compound  case  functional  remark  IR intensity per cell summed over both in-plane directions [km/mol]
amorphous SiO2 with 4.1 OH per nm²  band of the C-C stretch of CH3 bonded to C (mixed with the N-C stretch of CH3 bonded to N; the higher in wavenumber of 2 such; one mode per cell) at the reacting site before the step O-H* + O-Hf(NEtMe)3* → (O)2Hf(NEtMe)2* + HNEtMe (earlier: Hf(NEtMe)4 binds at O-H and loses NEtMe as HNEtMe), 1.5 nm² cell  PBEsol  not checked against measurements; one small patch, and a learned potential made the glass; rough, from few k-points  12